Simulation summary

r²SCAN gives Y4AlSi3 in Pmm2 a worst-axis ρ0λ of 68.2 ×10⁻¹⁶ Ω m².

r²SCAN gives Ag5ZnAl2 in Pbam a ħω_p (intraband, unscreened) of 7.31 eV, a lowest unscreened intraband plasma energy over electric-field directions of 6.56 eV, an energy of the lowest-lying plasmon of 10.30 eV, a plasmonic figure of merit −ε′/ε″ at 633 nm of 0.61, a solar absorptance αs (opaque) of 26 % and a VLT (10 nm film) of 19 %.

r²SCAN predicts that Sr2Ir(OH)8 in No. 14 has a K0 of 60 GPa.

r²SCAN+rVV10 predicts that OsSe2Br12 in No. 12 has a Se–Br nearest-neighbor distance of 2.37 Å and an Os–Br nearest-neighbor distance of 2.48 Å.